Computed values

When Sr2CaV2O7 (Amm2) is calculated with PET-OMAD-S (machine-learned potential) (remark: doubtful: the cell and its end members may not have kept one structure), the mixing enthalpy with respect to I4/mmm Sr$_3$V$_2$O$_7$ and I4/mmm Ca$_3$V$_2$O$_7$ is 9.696 meV per atom.